Simulation summary

At the r2SCAN+rVV10//rev-vdW-DF2 level, the reaction cod* → cyclo[CH2CH2CHCHCH2CHCHCH]* + H* on Al/Cu-terminated θ-CuAl2(101) (cod: 1,5-cyclooctadiene) (remark: the same calculation in rev-vdW-DF2 missed its lab check) shows an activation barrier relative to the adsorbed reactant of 0.79 eV and an Ea,app (from the gas-phase reactant) of 0.09 eV.
According to r2SCAN+rVV10//rev-vdW-DF2, CH3CH2I* → CH2CH2I* + H* on Ru(0001) at an hfac precoverage of 1.3 nm⁻² (1.59 nm² cell, hfac: hexafluoroacetylacetonate) (remark: the same calculation in rev-vdW-DF2 missed its lab check on clean surfaces' barriers; a reactant or product has no intact minimum; further bonds break past the saddle) has an activation barrier relative to the adsorbed reactant of 0.29 eV.
At the RPBE//rev-vdW-DF2 level, the reaction Al(CH3)(Cp)* → Al(Cp)* + CH3* on Al-terminated Ni2Al3(10-11) (remark: the barrier may be too low, as DFT didn't follow the whole path) shows an activation barrier relative to the adsorbed reactant of 0.07 eV.
At the r2SCAN+rVV10//rev-vdW-DF2 level, CH3C* dissociation into CH3* and C* on Ir(100) (remark: the same calculation in rev-vdW-DF2 missed its lab check) shows an activation barrier relative to the adsorbed reactant of 1.47 eV.
According to rev-vdW-DF2, the dissociative step O2* → 2 O* on the Rh(211) slab precovered to 1.7 hfac nm⁻² (1.78 nm² cell, hfac: hexafluoroacetylacetonate) (remark: this method missed its lab check on clean surfaces' barriers; the layer has a lower arrangement that the search missed; the search may have missed a lower arrangement of the layer) has an activation barrier relative to the adsorbed reactant of 0.23 eV and a reverse activation barrier from the separately adsorbed products of 2.81 eV.
At the RPBE//rev-vdW-DF2 level, the reaction (CH3)2NNH2* → N(CH3)2* + NH2* on Mo(110) precovered with 4.5 N(CH3)2 per nm² (A = 1.12 nm²) (remark: the layer rearranges into a higher form than its reference, and a lower one may exist; only an estimate, as no saddle converged; the reactant is unbound in this method, so this means little) shows an activation barrier relative to the adsorbed reactant of 0.51 eV.
At the rev-vdW-DF2 level, the reaction AlCl4* → AlCl3* + Cl* on Al/Ru-terminated RuAl(110) (remark: this method missed its lab check) shows an activation barrier relative to the adsorbed reactant of 0.21 eV.
At the rev-vdW-DF2 level, the reaction AlH(Cp)* → AlH* + (Cp)* on Al/Cu-terminated η2-CuAl(001) (axes b < c < a) (remark: this method missed its lab check) shows an activation barrier relative to the adsorbed reactant of 0.28 eV.